Computed values

When CsRbTlAlO4 [I-4] is calculated with r²SCAN, the net magnetic moment is 0.00 μB per atom.
We ran r2SCANh on NaAcMg4Zn12N12 [P1] and found that its net magnetic moment is 0.00 μB per atom.
When Pb2NiF6 [P42/ncm] is calculated with r2SCAN+U+rVV10, the net magnetic moment is 0.00 μB per atom.
When Nb4VSi3 [I4/mcm] is calculated with r²SCAN (remark: the magnetic order is undecided), the net magnetic moment is 0.00 μB per atom.
We ran r²SCAN on YNiPb3 [I4/mmm] and found that its net magnetic moment is 0.00 μB per atom.
We ran HSE06+D3 on W4H(N2)(N3)23 [P1] and found that its net magnetic moment is 0.00 μB per atom.
When GaGe2As [Pmn21] is calculated with r²SCAN, the net magnetic moment is 0.00 μB per atom.
We ran r²SCAN on Mg3HfTi5O3N6 [I4mm] and found that its net magnetic moment is 0.00 μB per atom.
When ScInF6 [R-3] is calculated with r2SCAN0, the net magnetic moment is 0.00 μB per atom.
When scheelite-type SrMoO4 [I41/a] is calculated with r²SCAN, the net magnetic moment is 0.00 μB per atom.
We ran rev-vdW-DF2 on Bi4GeTe4 [P-3m1] and found that its net magnetic moment is 0.00 μB per atom.
We ran r2SCAN+rVV10 on FeW4(N2)2(N3)22Br [P1] and found that its net magnetic moment is 0.01 μB per atom.
We ran r²SCAN on Lu2PtGe6 [Cmce] and found that its net magnetic moment is 0.00 μB per atom.
When LaBeB3O7 [Pc] is calculated with HSE, the net magnetic moment is 0.00 μB per atom.
When Mo3Si5B [Cmcm] is calculated with r²SCAN, the net magnetic moment is 0.00 μB per atom.
We ran r²SCAN on Ti2In2N [R-3m] and found that its net magnetic moment is 0.00 μB per atom.